r2SCAN run on SrLaNi4P4 (P4/nmm) finished: net magnetization = 0.00 μ_B/atom
r²SCAN, of the electrons alone, at long wavelengths run on Cd2ZrF8·6H2O (C2/c) finished: birefringence Δn = 0.013, refractive index = 1.530
r²SCAN, for the best-conducting or the mean polarisation run on YPt2Al2 (I4/mmm, no. 139) finished: lowest plasmon excitation energy (polarization-averaged or polarized along the best-conducting direction) = 16.18 eV
PBEsol run on BaPd2Sn (P6_3/mmc, no. 194) finished: square-wire resistivity ρ (w = 8 nm, T = 300 K) = 18.0 μΩ·cm
PBEsol, of the electrons alone run on CsScO2 (R3m) finished: refractive index = 2.161, birefringence Δn = 0.072
r2SCAN run on BaGa2SiSe6 (P1, no. 1) finished: net magnetization = 0.00 μ_B/atom
PBEsol run on monoclinic nickel diphosphide finished: volumetric mass density = 4.70 g cm⁻³; vs measured: density 4.62 g/cm³
rev-vdW-DF2 run on CaPbBr4 (P21212) finished: net magnetization = 0.00 μ_B/atom
vdW-DF3-opt2 run on BaCa5I6F6 (Pmm2, no. 25) finished: net magnetization = 0.00 μ_B/atom
r2SCAN run on barium manganese arsenide (BaMn2As2) (I4/mmm, no. 139) finished: enthalpy of formation = -0.99 eV/atom
r²SCAN+rVV10 run on CsInS2 (C2/c, no. 15) finished: average volume per atom = 31.5 A^3/atom
r2SCAN run on Ga2SiO5 (P2_1/m, no. 11) finished: theoretical smallest valence-to-conduction band separation at the same k-point = 4.58 eV
HSE06 run on CaBiSbO6 (P312, no. 149) finished: theoretical smallest valence-to-conduction band separation at the same k-point = 3.52 eV
r²SCAN+rVV10 run on rubidium metatitanate (Rb2TiO3) (Cmce, no. 64) finished: net magnetization = 0.00 μ_B/atom
r2SCAN run on Mn2Pt4P (I4/mmm, no. 139) finished: theoretical band gap = 0.00 eV
r2SCAN run on dolomite-type barium titanium borate (R-3, no. 148) finished: volumetric mass density = 4.18 g cm⁻³, signed distance to the hull of all other phases (positive above) = -9 meV per atom, cohesive energy per atom = 6.67 eV/atom
r2SCAN run on RhPdZn2 (Fm-3m, no. 225) finished: net magnetization = 0.00 μ_B/atom
r²SCAN+rVV10 run on Cs4Te2Se3S (P1) finished: signed distance to the hull of all other phases (positive above) = 2 meV per atom
r²SCAN+rVV10 run on delafossite copper scandium oxide (R-3m, no. 166) finished: frequency of the lowest-lying optical mode = 138 1/cm, highest phonon frequency at Γ with the non-analytical term correction = 754 1/cm
r²SCAN, from the Fermi surface run on ScMoC2 (P63/mmc) finished: direction-averaged plasma frequency = 4.34 eV
HSE06 run on AgSbP2S6 (P2_1, no. 4) finished: theoretical smallest valence-to-conduction band separation at the same k-point = 2.58 eV
r²SCAN+rVV10 run on Tl3SeCl (R3c, no. 161) finished: average volume per atom = 33.6 A^3/atom
PBEsol, Reuss's bound at 300 K run on ThRuSi3 (I4mm, no. 107) finished: PBEsol-calculated K_Reuss at 300 K = 138.2 GPa
r²SCAN+rVV10 run on Pb4Ta2TeSe3 (R3m) finished: volumetric mass density = 9.87 g cm⁻³, signed distance to the hull of all other phases (positive above) = 77 meV per atom, cohesive energy per atom = 4.45 eV/atom, density of states at the Fermi level = 0.53 per eV per atom